Computed values

rev-vdW-DF2 run on 3-layer stack of BN in Ab Bc Ab stacking, sites lettered from the bottom, anions in capitals, doped by two symmetric gates, carriers at 300 K, atoms held fixed (remark: not checked against measurements) finished: fraction of holes in layer 1 from the bottom at p = 0.3×10¹³ cm⁻² = 0.46, fraction of holes in layer 2 from the bottom at p = 0.3×10¹³ cm⁻² = 0.07, fraction of holes in layer 3 from the bottom at p = 0.3×10¹³ cm⁻² = 0.46
r2SCAN run on low-density amorphous structure of InGaZnO₄ at 5.53 grams per cubic centimetre, Zn atom (bonded to 4 O; 3.84 Å from the defect) at interstitial H (charge -1; as H on metal; nearest metals Ga at 1.7 Å, Zn at 1.8 Å, Zn at 2.1 Å, Zn at 3.3 Å and Ga at 3.7 Å) (remark: not checked against measurements; a learned potential made the glass; usually not the lowest form at this charge; includes a lasting rearrangement of the glass; without the cell's charged background, about 0.2 eV higher per unit of positive charge; with the core hole its sign may differ) finished: initial-state Zn 1s binding energy relative to the average for zinc in the defect-free film = 0.06 eV, initial-state chemical shift of the Zn 1s XPS binding energy from the same atom's defect-free value = -0.12 eV